| compound | space group | case | experiment | method | index of refraction n(λ → ∞) at the independent-particle level | long-wavelength birefringence in the independent-particle approximation |
|---|---|---|---|---|---|---|
| T2-MgAl2C2 | P-3m1 | gap: HSE06, wavelength: 589, thickness: 500 | - | r²SCAN with independent particles and HSE06's gap, at long wavelengths | 2.63 | 0.196 |
| CsScO2 | Pna21 | gap: HSE06, wavelength: 589, thickness: 500 | - | r²SCAN+rVV10 with independent particles and HSE06's gap, at long wavelengths | 1.80 | 0.004 |
| SbSI | C2/m | gap: own, wavelength: 589, thickness: 500 | SbSI (phase not stated): refractive index = 3.2 (single crystal, middle principal value, typical value) | r²SCAN+D4 with independent particles and r²SCAN+D4's gap, at long wavelengths | 3.04 | 0.587 |
| K2SnO3 | Pnma, no. 62 | gap: HSE06, wavelength: 589, thickness: 500 | - | r²SCAN with independent particles and HSE06's gap, at long wavelengths | 1.71 | 0.034 |
| Ca3BeTiN4 | Pnna | gap: HSE06, wavelength: 589, thickness: 500 | - | PBEsol with independent particles and HSE06's gap, at long wavelengths | 2.38 | 0.103 |
| ordered Ga0.5Al0.5Se | R3m, no. 160 | gap: HSE06, wavelength: 589, thickness: 500 | - | r²SCAN with independent particles and HSE06's gap, at long wavelengths | 2.60 | 0.075 |
| RbLiSn2P2 | P-3m1 | gap: HSE06, wavelength: 589, thickness: 500 | - | r²SCAN with independent particles and HSE06's gap, at long wavelengths | 3.20 | 0.114 |
| AsTeI | P3m1, no. 156 | gap: HSE06, wavelength: 589, thickness: 500 | - | r²SCAN+rVV10 with independent particles and HSE06's gap, at long wavelengths | 3.99 | 0.484 |
| Rb2Br3ClF2 | I4mm | gap: HSE06, wavelength: 589, thickness: 500 | - | r²SCAN with independent particles and HSE06's gap, at long wavelengths | 1.76 | 0.675 |
| Cu2Ga3Se4Br3 | Pm, no. 6 | gap: HSE06, wavelength: 589, thickness: 500 | - | r²SCAN+D4 with independent particles and HSE06's gap, at long wavelengths | 2.26 | 0.098 |
| LiSrP | P4/nmm, no. 129 | gap: G0W0, wavelength: 589, thickness: 100 | - | r²SCAN+rVV10 with independent particles and G0W0's gap, at long wavelengths | 2.58 | 0.031 |
| KBaSiP2 | Fmmm, no. 69 | gap: HSE06, wavelength: 589, thickness: 50 | - | r²SCAN with independent particles and HSE06's gap, at long wavelengths | 2.87 | 0.546 |
| AcCl3 | P63/m | gap: HSE06, wavelength: 589, thickness: 500 | - | r²SCAN+rVV10 with independent particles and HSE06's gap, at long wavelengths | 1.83 | 0.028 |
| Rb2H(OH) | Cm | gap: HSE06, wavelength: 589, thickness: 500 | - | r²SCAN+rVV10 with independent particles and HSE06's gap, at long wavelengths | 1.62 | 0.036 |
| Be(OH)F | Pna21 | gap: G0W0, wavelength: 157, thickness: 500 | - | r²SCAN+rVV10 with independent particles and G0W0's gap, at long wavelengths | 1.41 | 0.027 |
| CsAsH2 | Amm2, no. 38 | gap: HSE06, wavelength: 589, thickness: 500 | - | r²SCAN+rVV10 with independent particles and HSE06's gap, at long wavelengths | 1.99 | 0.017 |